Simulation summary

| Compound | System | Method | Remark | Result |
|---|---|---|---|---|
| pristine TiN(100) | reaction Si2Cl6 → Si(SiCl3)Cl2* + Cl* at a full inhibitor layer of aniline (bound by aniline → C6H6N* + ½ H2; 4.5 per nm²), in-plane cell area 1.78 nm², pressure of the gas 10 Pa | transition-state theory on rev-vdW-DF2//r2SCAN+rVV10 | not checked against measurements; from a constrained structure, not a true saddle; its electronic state is in doubt; the product can fall back, so it assumes a further step that takes 1 s; the top may be a constrained point on the way into the layer; with estimated vibrations | log10 of the site-normalized net reaction rate in s⁻¹ at 250 °C, with competing channels neglected -25.3; log10 of the site-normalized net reaction rate in s⁻¹ at 400 °C, with competing channels neglected -22.8; log10 of the site-normalized net reaction rate in s⁻¹ at 550 °C, with competing channels neglected -21.1 |
| clean W(110) surface | reaction [C4H9S]* + SiH(NMe2)3 → NMe2* + [C4H9S]SiH(NMe2)2 (SiH(NMe2)3 = tris(dimethylamino)silane) at a full inhibitor layer of butanethiol (bound by BuSH → C4H9S* + ½ H2; 6.1 per nm²), in-plane cell area 1.48 nm², pressure of the gas 10 Pa | transition-state theory on optB88-vdW//r2SCAN+rVV10 | not checked against measurements; from a constrained structure, not a true saddle; the final products' energy is unknown; with estimated vibrations | log10 of the site-normalized net reaction rate in s⁻¹ at 150 °C, with competing channels neglected -117.7; log10 of the site-normalized net reaction rate in s⁻¹ at 250 °C, with competing channels neglected -96.0; log10 of the site-normalized net reaction rate in s⁻¹ at 350 °C, with competing channels neglected -81.2 |
| amorphous HfO2 with 6.7 OH per nm² | reaction O-H* + HfCl4 → O-HfCl3* + HCl at a full inhibitor layer of acetylacetone (enol) (bound by Hacac + OH* → C5H7O2* + H2O; 3.3 per nm²), 1.19 nm² cell, gas at 10 Pa | transition-state theory on ωB97M-V//r2SCAN+rVV10 | not checked against measurements; from a constrained structure, not a true saddle; one patch of a glass that a learned potential made; the inhibitors move aside, over an unknown barrier; the top may be a constrained point on the way into the layer; with estimated vibrations | log10 of the site-normalized net reaction rate in s⁻¹ at 150 °C, with competing channels neglected 1.0; log10 of the site-normalized net reaction rate in s⁻¹ at 250 °C, with competing channels neglected 0.5; log10 of the site-normalized net reaction rate in s⁻¹ at 350 °C, with competing channels neglected 0.3 |
| bare Ru(10-10) | reaction [C5H14NSi]* + Ru(EtCp)2 → EtCp* + [C5H14NSi]Ru(EtCp)* (Ru(EtCp)2 = bis(ethylcyclopentadienyl)ruthenium) at a full inhibitor layer of (dimethylamino)trimethylsilane (bound by SiMe3(NMe2) → SiC5H14N* + ½ H2; 2.2 per nm²), 0.92 nm² cell, gas at 10 Pa | transition-state theory on r2SCAN+rVV10 | not checked against measurements; from a constrained structure, not a true saddle; its electronic state is in doubt; r2SCAN+rVV10's magnetism here may be an artefact; the final products' energy is unknown; with estimated vibrations | log10 of the site-normalized net reaction rate in s⁻¹ at 150 °C, with competing channels neglected -42.7; log10 of the site-normalized net reaction rate in s⁻¹ at 250 °C, with competing channels neglected -34.7; log10 of the site-normalized net reaction rate in s⁻¹ at 350 °C, with competing channels neglected -29.2 |
| clean Cu(111) surface | reaction Hf(NMe2)4 → Hf(NMe2)3* + NMe2* (Hf(NMe2)4 = tetrakis(dimethylamido)hafnium) at a full inhibitor layer of octylphosphonic acid (bound by OctPO3H2 → PC8H18O3* + ½ H2; 5.4 per nm²), in-plane cell area 1.48 nm², pressure of the gas 10 Pa | transition-state theory on r2SCAN+rVV10 | not checked against measurements; a surface atom is drawn up, over an unknown barrier; from a constrained structure, not a true saddle; its electronic state is in doubt; the final products' energy is unknown; the inhibitors move aside, over an unknown barrier; with estimated vibrations | log10 of the site-normalized net reaction rate in s⁻¹ at 150 °C, with competing channels neglected -56.6; log10 of the site-normalized net reaction rate in s⁻¹ at 250 °C, with competing channels neglected -46.8; log10 of the site-normalized net reaction rate in s⁻¹ at 350 °C, with competing channels neglected -40.1 |
| α-cristobalite SiO2(101) at a coverage of 4.9 Cl nm⁻² | reaction Cl* + RuO4 → RuO4Cl* (bound by one of its O in the place of that Cl), in-plane cell area 1.63 nm², pressure of the gas 10 Pa | transition-state theory on rev-vdW-DF2//r2SCAN+rVV10 | this method missed its lab check on sticking probabilities; the product can fall back, so it assumes a further step that takes 1 s | log10 of the site-normalized net reaction rate in s⁻¹ at 150 °C, with competing channels neglected -16.9; log10 of the site-normalized net reaction rate in s⁻¹ at 250 °C, with competing channels neglected -16.0; log10 of the site-normalized net reaction rate in s⁻¹ at 350 °C, with competing channels neglected -15.4; log10 of the site-normalized net reaction rate in s⁻¹ at 450 °C, with competing channels neglected -14.9 |
| amorphous Si3N4 with 4.3 NH2 and 4.3 NH per nm² | reaction Ru(tmm)(CO)3 → Ru(tmm)(CO)2* + CO (Ru(tmm)(CO)3 = tricarbonyl(trimethylenemethane)ruthenium) at a full inhibitor layer of pinacolborane (bound by HBpin + H* → BC6H12O2* + H2; 1.7 per nm²), 1.16 nm² cell, gas at 10 Pa | transition-state theory on r2SCAN+rVV10 | not checked against measurements; a spectator ligand has slipped on or left its metal; from a constrained structure, not a true saddle; its edge-sharing tetrahedra may be unusually reactive; one patch of a glass that a learned potential made; the constraint may raise the top; the slab has a lower form; with estimated vibrations | log10 of the site-normalized net reaction rate in s⁻¹ at 150 °C, with competing channels neglected -30.5; log10 of the site-normalized net reaction rate in s⁻¹ at 250 °C, with competing channels neglected -24.7; log10 of the site-normalized net reaction rate in s⁻¹ at 350 °C, with competing channels neglected -20.7 |
| pristine TiC(100) | reaction Ru(EtCp)2 → C14H17Ru* + H* (by C-H scission; Ru(EtCp)2 = bis(ethylcyclopentadienyl)ruthenium) at a full inhibitor layer of butanethiol (bound by BuSH → C4H9S* + H*; 2.5 per nm²), less one molecule per cell,, in-plane cell area 1.21 nm², pressure of the gas 10 Pa | transition-state theory on optB88-vdW//r2SCAN+rVV10 | not checked against measurements; an unconfirmed saddle; the product can fall back, so it assumes a further step that takes 1 s; with estimated vibrations | log10 of the site-normalized net reaction rate in s⁻¹ at 150 °C, with competing channels neglected -12.8; log10 of the site-normalized net reaction rate in s⁻¹ at 250 °C, with competing channels neglected -12.0; log10 of the site-normalized net reaction rate in s⁻¹ at 350 °C, with competing channels neglected -12.3 |